PBEsol gives a single W adatom on Cu(111) covered by one pseudomorphic Ru layer (remark: the adatom is metastable, as it's lower once it enters or rearranges the surface; the adatom is partly embedded, or the surface buckles under it; the added element's arrangement is assumed) a shortest distance to an Ru atom at the most stable adsorption site of 2.30 angstrom, a vertical distance above the outermost atom of the clean surface, at the minimum-energy site of 1.37 angstrom, a Bader charge at the preferred adsorption site of 0.63 e and a magnitude of the Hirshfeld atomic spin population N↑ − N↓ of the adatom at the minimum-energy site of 0.01 μB.

PBEsol gives an isolated Nb adatom at the A-type step (square microfacet) of Ru(0001) a distance to the nearest Ru atom at the step's foot of 2.45 angstrom, a Bader net atomic charge at the bottom of the step of 0.91 e and a size of the Hirshfeld local spin moment at the step foot of 0.00 μB.

r²SCAN+rVV10 gives W/Ru(2 ML)/Ir(111) (single adatom, pseudomorphic film) (remark: the program warned about an electronic state; the added element's arrangement is assumed) a nearest Ru neighbor distance in the transition-state geometry of the most favorable hop of 2.26 angstrom, a height above the topmost atom of the clean surface at the saddle point of the lowest-barrier hop of 1.65 angstrom, a net atomic charge from Bader analysis at the saddle of the easiest hop of 0.46 e and a magnitude of the adatom's Hirshfeld magnetic moment (spin only) at the easiest hop's transition state of 0.00 μB.

rev-vdW-DF2 predicts that a single Sb atom adsorbed on clean RuAl(110) has a shortest distance to an Ru atom at the most stable adsorption site of 2.57 angstrom, a vertical distance above the outermost atom of the clean surface, at the minimum-energy site of 2.08 angstrom, a Bader charge at the preferred adsorption site of 0.05 e and a magnitude of the Hirshfeld atomic spin population N↑ − N↓ of the adatom at the minimum-energy site of 0.00 μB.